Calculated properties

A Ga atom (bonded to 5 O; 3.87 Å from the defect) at an O vacancy (charge +2; the missing O was bonded to 3 Ga; nearest metals Ga at 2.4 Å, Ga at 2.7 Å, Ga at 2.8 Å, Ga at 3.0 Å and Ga at 3.0 Å) in amorphous Ga2O3 was studied in LAK on r²SCAN geometries (remark: such values missed their lab check; a learned potential made the glass; the sign means little, as η is near 1), where its quadrupole interaction constant C_Q of the ⁷¹Ga nucleus equals -19.9 MHz.
Platinum on a lattice site neighboring aluminum on a lattice site (Pt_{Si}–Al_{Si}) in Si-I (total magnetic moment 0 μB for q = +1 and 1 μB for q = 0) was studied in DD-r²SCAN, where its trap level Et − Ev (0/+) equals 0.32 eV and its trap depth Ec − Et (0/+) equals 0.83 eV.
Silicon-site magnesium neighboring silicon-site aluminum (Mg_{Si}–Al_{Si}) in 4H-SiC (4H polytype, q = -1, S = 1, h and k sites of the Si sublattice, near-Cs symmetry) was studied in DD-PBE0 on HSE06 geometries (remark: such values missed their lab check; not corrected for spin contamination), where its axial ZFS DSS from the spin-spin interaction alone equals 1679 MHz and its absolute value of the rhombic ZFS parameter E (spin-spin part) equals 383 MHz.
Within r²SCAN on HSE06 geometries, arsenic-site silicon neighboring a gallium-on-arsenic antisite defect (Si_{As}–Ga_{As}) in zinc blende GaAs in F-43m (charge +1, spin 1, about Cs symmetry, nucleus: Ga with 3 As at 2.43 to 2.46 Å and 1 Ga at 2.58 Å, 2.58 Å from the atom with the most spin) (remark: the ground state is unsure) is found to have a N↑ − N↓ in the atom's Voronoi cell of 0.132 electrons.
Within r²SCAN, a Zn atom (bonded to 4 O; 3.97 Å from the defect) at an O vacancy holding two H (charge 0; as two H on metals; the missing O was bonded to 3 In and 1 Zn; nearest metals In at 2.0 Å, In at 2.1 Å, Zn at 2.5 Å, In at 2.6 Å and Zn at 3.2 Å) in amorphous In-Ga-Zn-O (In:Ga:Zn = 2:1:3) (remark: such values missed their lab check; a learned potential made the glass) is found to have a nuclear quadrupole coupling constant C_Q of ⁶⁷Zn of -26.0 MHz and an EFG tensor asymmetry of 0.77.
Within a mean-field microkinetic model on r²SCAN+rVV10//rev-vdW-DF2 (worse than guessing on published processes), thermal ALD growth of Rh on the Rh(111) surface by alternating pulses of (η5-C5H4Et)Rh(CO)2 and CH3CH(CH3)OH (doses: 10 Pa for 2 s then 100 Pa for 10 s, with 5 s purges) (remark: this model missed its lab check; the model has no sink for the precursor's carbon, so any that stays limits growth; the slab's lower magnetic state isn't used; no growth of Rh, with solid C favoured; that may be false, as this functional puts deposition too far uphill) is found to have a net number of Rh atoms deposited per unit area per cycle at 300 °C of 0.00 atoms/nm².
Within transition-state theory on RPBE with r²SCAN+rVV10's prefactor, a single In adatom on the Ir(111) surface (remark: the same calculation in r2SCAN+rVV10 missed its lab check on barriers; only a scale, as the barrier is under 3 kT) is found to have a single-path hopping rate in the most favourable direction at 25 °C of 3.5e+11 s⁻¹, a single-path hopping rate in the most favourable direction at 100 °C of 4.5e+11 s⁻¹, a single-path hopping rate in the most favourable direction at 250 °C of 5.8e+11 s⁻¹ and a single-path hopping rate in the most favourable direction at 400 °C of 6.8e+11 s⁻¹.
Within r²SCAN molecular dynamics, the recoil ejection of H2O from the surface of reconstructed amorphous SiO2 surface with free OH, with 2.8 HCl/nm² added (H2O given 1.018 eV along the outward surface normal as one unit, without covalent bonds to the substrate, O 0.83 Å beneath the top atom, 1.45 nm² cell, T = 0 K, one MD run) (remark: may be off, as the trajectory didn't conserve energy well; a learned potential made the glass) is found to have a local moment μ(H2O) (within atomic spheres, t = 16.3 fs) of 0.00 μ_B, a local moment μ(H2O) (within atomic spheres, t = 32.8 fs) of 0.00 μ_B, a local moment μ(H2O) (within atomic spheres, t = 49.3 fs) of 0.00 μ_B, a local moment μ(H2O) (within atomic spheres, t = 68.8 fs) of 0.00 μ_B, a local moment μ(H2O) (within atomic spheres, t = 88.3 fs) of 0.00 μ_B and a local moment μ(H2O) (within atomic spheres, t = 109.3 fs) of 0.00 μ_B.
Within HSE, V_O near the interface of orthorhombic HfO2 with its (100) face on amorphous SiO2 (at a depth of 0.6 Å in amorphous SiO2 from interface 1, with 1 Hf and 1 Si nearest neighbors) (remark: one site in one model) is found to have a net spin moment of the cell at charge 0 of 0.00 μ_B and a minimum cross-vacancy Si-Hf distance, q = 0 of 4.71 Å.
a Si vacancy near the SiO2/4H-SiC(1-100) interface (1.0 Å into the 4H-SiC from interface 1, at a site bonded to 3 C + 1 O, Fermi level at the VBM of 4H-SiC, against Si) was studied in HSE (remark: one site in one model; includes a wider rearrangement of the stack; its rebonding leaves an atom further out short of a bond; not checked against measurements), where its formation energy for a defect charge of -4 equals 18.99 eV.
Within HSE, a C dangling bond (backed by three C) near the interface of SiO2 on diamond(111) (0.9 Å into the diamond from interface 2) (remark: one site in one model; this method failed its lab check on Si and SiC) is found to have a (0/-1) charge transition level above the VBM of amorphous SiO2 of 6.64 eV and an EC − Et (0/-1, a-SiO2) of 0.83 eV.
interstitial Cl in amorphous Ga-Zn-O with an Ga/Zn atomic ratio of 2/1 (averaged across sites) was studied in r²SCAN + transition-state theory (remark: a learned potential made the glass; not checked against measurements; a lower hop is often missed; one hop doesn't show how mobile it is), where its log10 ν for the lowest-barrier Cl move to another site, ν in s⁻¹, q = -1, at 100 °C equals -4.6, its log10 ν for the lowest-barrier Cl move to another site, ν in s⁻¹, q = -1, at 250 °C equals 0.3 and its log10 ν for the lowest-barrier Cl move to another site, ν in s⁻¹, q = -1, at 400 °C equals 3.0.
the reaction Ni(EtCp)2* → Ni(EtCp)* + (EtCp)* on Ni/Si-terminated NiSi(111) precovered with 2.6 H per nm² (simulation cell of 1.54 nm² in the surface plane) was studied in RPBE//rev-vdW-DF2 (remark: DFT didn't follow the whole path; the clean surface's value is doubtful), where its transition-state energy relative to that on the clean surface, both referenced to the gas phase equals 0.76 eV.
Within LC-ωPBE-D3(BJ)/SMD//B3LYP-D4, the aqueous oxidation of the Ge-Ge bond of Ge(OGeH3)3-GeH3 (a cluster model of germanium under its native oxide) by peracetic acid (stepwise oxidative pathway, 1 M etchant, 3 added explicit waters) (remark: this method missed its lab check; a structure keeps a stray imaginary mode; the vibrations don't confirm a saddle) is found to have a ΔG(separated reactants → TS1) for Ge-O formation with 2 H transfers at 25 °C of 77.1 kJ/mol.
The etch step (*Ge)3GeF + NH3(g) → (*Ge)3Ge(NH2) + HF(g) (NH3 replacing F) on Ge(111) covered by 1 ML F (one per top Ge atom) (lateral cell area of 1.25 nm²) was studied in ωB97M-V//r²SCAN+rVV10 (remark: not checked against measurements), where its reactant adsorption energy before reaction (negative means binding) equals -0.76 eV, its energy change of reaction, separated reactants to products after desorption equals 0.17 eV, its reaction energy from the separated reactants to the adsorbed products, before desorption equals -0.26 eV and its energy change on desorption of the gaseous product equals 0.43 eV.
A surface Mo atom (bonded to 10 Mo, and to W and Cl of the adsorbate; level with the adsorbate-free surface's top heavy atom) beside reacted WCl6 (split into Cl2W (on Mo) and 4 × Cl (on Mo)) on bare Mo(110) slab (coverage 0.89 × 10¹⁴ cm⁻²) was studied in RPBE ΔSCF on r²SCAN+rVV10 geometries (remark: its lab check passed, but had no case like this; other products may be lower), where its BE(Mo 3d5/2) relative to the Fermi edge with single-line experimental calibration equals 227.72 eV and its Mo 3d5/2 BE shift from the substrate signal equals -0.17 eV.
the NH3-facilitated reaction of water with SiH3-H that breaks the Si–H bond in aqueous solution (3 additional explicit H₂O, etchant at 1 mol L⁻¹, associative reaction path) was studied in ωB97M-V/SMD//B3LYP-D4 (remark: this method missed its lab check), where its electronic energy ΔE of the prereaction complex referenced to the free reactants equals -14.4 kJ/mol, its electronic energy of the first transition structure (Si–O formation accompanied by H transfer) measured from the reactants at infinite separation equals 28.3 kJ/mol, its first-intermediate (adduct) electronic energy relative to the free reactants equals 17.7 kJ/mol, its electronic energy of the second intermediate (bond cleaved, new group on the central atom) relative to the separated reactants equals 37.8 kJ/mol, its electronic energy of the third saddle point (H transfer) relative to the separated-reactant limit equals 39.8 kJ/mol and its relative electronic energy of the product complex (separated reactants set to zero) equals -60.1 kJ/mol.
Within HSE06-D3(BJ)//r²SCAN+rVV10, the reaction O-H* + Sn(iPr)(NMe2)3 → O-Sn(iPr)(NMe2)2* + HNMe2 (first ligand exchange) on hydroxylated wurtzite ZnO(0001) with 5.6 bridging OH/nm² (1.08 nm² slab cell) (remark: r2SCAN+rVV10 missed its lab check on barriers; the path ends above the lowest product, and the step's own rise may be far lower; the polar slab has an unscreened field) is found to have a ΔE‡_overall, largest rise from any state to a subsequent one, desorption step included of 0.60 eV.
Within r²SCAN+rVV10, a Hf atom (in Cl2HHfO; bonded to O and 2 Cl, and to 3 O of the surface) of the adsorbed product of the step O-HfCl3* + H2O → O-HfCl2(OH)* + HCl (earlier: HfCl4 binds at O-H and loses Cl as HCl) on hydroxylated monoclinic ZrO2(001), with 7.5 bridging OH per nm² (coverage 0.93 per nm²) (remark: the product may have lower forms) is found to have a Hf–O bond length of 2.03 Å, a shortest Hf–Cl bond of 2.39 Å, a longest Hf–Cl bond length of 2.45 Å, a d_min(Hf_ads–O_surf) of 2.07 Å, a longest Hf–O(surf) bond length of 2.14 Å and a height z (z = 0 at the top heavy atom of the adsorbate-free surface) of 1.0 Å.
a free-standing (-111) slab of monoclinic (P21/c) ZrO2 with 6 cation layers (H2O coverage of 2 per face, 2 La in place of Zr and 1 missing O per 44 Å² cell, dopants in the second cation plane from the surface) was studied in PBEsol on r²SCAN+rVV10 geometries (remark: not checked against measurements), where its La doping energy ΔE with uptake of La2O3 (hexagonal) and release of ZrO2 (monoclinic) equals 0.551 eV per La.
Within PBEsol ΔSCF on r²SCAN+rVV10 geometries, a surface Zn atom (bonded to 4 O; 2.6 Å below the adsorbate-free surface's top heavy atom) beside intact adsorbed HF on amorphous InGaZnO4 with 6.9 OH groups/nm² (coverage 0.86 × 10¹⁴ cm⁻²) (remark: its lab check passed, but had no case like this; one small patch, and a learned potential made the glass; the surface is metastable, as it has a lower form; its calibration, in a metal, may not carry over; at best metastable, as a reacted form is lower; a bond of the surface opens) is found to have a BE(Zn 2p3/2) relative to E_vac of the surface prior to adsorption (single-line experimental calibration) of 1025.94 eV.
Within r²SCAN, a Ga atom (bonded to 4 O; 3.90 Å from the defect) at an O vacancy holding one H (charge +1; as H on metal; the missing O was bonded to 1 In and 2 Ga; nearest metals Ga at 1.8 Å, Ga at 2.2 Å, In at 3.3 Å, In at 3.4 Å and Ga at 3.5 Å) in amorphous In-Ga-Zn oxide (In:Ga:Zn = 1:2:1) (remark: not checked against measurements; a learned potential made the glass; without the cell's charged background, about 0.2 eV higher per unit of positive charge; with the core hole its sign may differ) is found to have a Ga 1s XPS binding energy shift (initial-state approximation) referenced to the mean of all Ga sites in the defect-free film of -0.12 eV and a Ga 1s BE shift (initial state only, same atom, defective minus pristine) of -0.28 eV.
Within harmonic transition-state theory on optB88-vdW//rev-vdW-DF2, the reaction Ta(CH3)(NH)Cl2* → Ta(CH3)Cl2* + NH* on N-terminated ε-TaN(10-11) (remark: the same calculation in rev-vdW-DF2 missed its lab check on barriers; the saddle has no imaginary mode on a rigid slab; the barrier may be far too high, as the path may not begin at the reactant's lowest pose) is found to have a log10 of the rate constant of the forward reaction in s⁻¹ at 200 °C of 3.8, a log10 of the rate constant of the forward reaction in s⁻¹ at 300 °C of 5.2, a log10 of the rate constant of the forward reaction in s⁻¹ at 400 °C of 6.2 and a base-10 logarithm of the per-site reverse rate constant in s⁻¹ at 300 °C and unit coverages of 4.9.
Within DD-PBE0 on HSE06 geometries, tin on a lattice site neighboring magnesium on a lattice site (Sn_{C}–Mg_{C}) in cubic diamond (C) (charge +2, spin 1, about C3v symmetry, nucleus: C with 4 C at 1.53 to 1.55 Å, 2.37 Å from the atom with the most spin, mean of 3 alike) (remark: probably depends on the cell's size) is found to have a ¹³C Fermi contact term a of 4.86 MHz, an anisotropic ¹³C HFC A_aniso (A∥ = A_iso + 2A_aniso) of 1.58 MHz and a N↑ − N↓ in the atom's Voronoi cell of 0.021 electrons.
Within HSE06 on r²SCAN geometries, AlP (F-43m) with Sn on 6.25% of the Al sites (1.5×10²¹ cm⁻³) (periodic array of neutral dopants, at the undoped r2SCAN lattice, no spin-orbit coupling) (remark: not checked against measurements) is found to have a Fermi level relative to the conduction band minimum of the undoped host at the same electron concentration with a jellium background of 0.548 eV.
Silicon-site tungsten (W_{Si}) in hexagonal Pd2Si in P-62m (most stable of the symmetry-inequivalent sites) was studied in r²SCAN, where its Bader charge on W equals 1.02 e, its local magnetic moment on W equals 0 μ_B, its defect relaxation volume equals 7.2 Å^3, its minimum W-Pd distance equals 2.55 Å and its minimum W-Si distance equals 2.65 Å.
Within DFT-LDA, layered hexagonal (held flat) GaN with Nd on 25% of the cation sites (stress-free, one quasi-random Ga36Nd12N48 cell) (remark: not checked against measurements) is found to have an a-axis length of 3.476 Å and a c lattice parameter of 4.898 Å.
Within HISS, a Ga vacancy holding 2 added H near the Al2O3-on-GaN(0001) interface (interface 1 (Al2O3 on Ga-polar GaN(0001)), 0.8 Å into the GaN) (remark: one site in one model; not checked against measurements) is found to have a passivation energy ΔE_pass w.r.t. molecular H2 at EF − E_VBM = Eg/2 in GaN (< 0 if exothermic) of -5.29 eV.
N on O's site in amorphous Ga-Zn oxide (Ga:Zn = 5:1) (at an O site originally bonded to Ga at 1.84 Å, Ga at 1.86 Å, Ga at 2.01 Å) was studied in HISS (remark: a learned potential made the glass; not checked against measurements, and a related check on crystals missed; one site in one model; may include the glass's own relaxation; includes a lasting rearrangement of the glass), where its trap depth Ec − Et (−/+) equals 2.01 eV and its trap level Et − Ev (−/+) equals 2.54 eV.
Within rev-vdW-DF2, an ordered monolayer of the alkyne C10H18 (R-C≡CH → RCC* + ½ H2, R = octyl) on uncoated NiAl(110) substrate (coverage 4.33 molecules nm⁻², 1 per surface cell) (remark: this kind of calculation missed its lab check; such changes were mostly too negative) is found to have a ΔWF upon coating of -1.39 eV.
an additional iridium atom in the amorphous GeSe matrix (charge state q = +1, electron chemical potential at midgap, average over the cells' most stable sites) was studied in r²SCAN (remark: not checked against measurements; a learned potential made the glass), where its solution energy referenced to bulk Ir equals -0.70 eV and its solution energy relative to a free Ir atom equals -7.80 eV.
Within PBEsol on r²SCAN geometries, an extra Sr atom in hydrogenated amorphous silicon nitride (SiN:H) with 20% H (charge 0, mean over cells) (remark: not checked against measurements; the glass is a bond-switching model; a lower path may be missing; the guest binds to a flaw of the glass in some cells) is found to have a barrier for 10 Å migration out of its deepest site of 3.02 eV.